First-principles data

Compound; Case; Method; Remark; Transition level below conduction band (0/-2) [eV]
O interstitial defect in amorphous InGaZnO4; at a site where it rests at charge 0 as a peroxide ion, with O bonded to Ga at 1.86 Å, Ga at 2.25 Å, and O bonded to Zn at 1.92 Å; r²SCAN; "a learned potential made the glass; not checked against measurements, and a related check on crystals missed; the RPA puts such levels lower in energy; one site in one model; includes a lasting rearrangement of the glass"; 1.08